First-principles data

InAlPSb (Pmm2) was studied in GGA-PBE, where its volume equals 28.1 A^3/atom.
Within GGA-PBEsol, a two-dimensional crystal of CoNbS$_4$ is found to have a work function Φ of 5.20 eV.
Within DFT-LDA, Mg$_2$AsI (R3m) (-3% (0001) biaxial strain) is found to have a volume of 29.2 A^3/atom.
A two-dimensional crystal of GaSbSe$_3$ (biaxially strained in plane by +1%) was studied in GGA-PBE, where its work function Φ equals 4.13 eV.
Rb2AgSbCl6 (Fm-3m) was studied in GGA-PBEsol, where its volume equals 29.0 A^3/atom.
SnTeClI (Cm) was studied in r²SCAN, where its electronic density of states near the Fermi level (within about 0.4 eV) equals 0.182 states/eV per atom.
AgH$_4$BiO$_4$ (P2/m) was studied in PBE+D3(BJ), where its unit-cell parameter a equals 4.587 Å, its unit-cell parameter b equals 3.761 Å, its lattice parameter c equals 6.493 Å, its D$_{calc}$ equals 5.708 g/cm3, its average nearest-neighbour interatomic distance equals 1.267 Å and its β angle of the conventional unit cell equals 91.69 deg.
Rb$_2$PdF$_6$ (Fm$\bar{3}$m) was studied in HSE06@PBE, where its calculated energy band gap equals 4.49 eV.
Within PET-OMat-S (machine-learned potential), ordered Mg$_{0.25}$Zn$_{0.75}$S (Pm) (uniaxial strain ∥ [010]: +1.2%) is found to have an E(ε) − E(0) of 0.700 meV atom⁻¹ and a tension-positive uniaxial stress of 0.884 GPa.
NaLaPb$_2$O$_6$ (I$\bar{4}$2m) was studied in GGA-PBE, where its calculated minimum direct energy gap equals 0.180 eV.
EuNi2As2 (I4/mmm) was studied in r²SCAN (remark: doubtful), where its electronic density of states near the Fermi level (within about 0.2 eV) equals 0.882 states/eV per atom and its spin polarization near the Fermi level equals 46.76 %.
ScPb$_2$TaO$_6$ (Pmm2) (Pmm2 atomic arrangement with 67% mixed pairs) was studied in r²SCAN (remark: doubtful: it includes the strain energy of another functional's geometry), where its total energy with respect to the Amm2-ordered phase equals -0.203 meV atom⁻¹.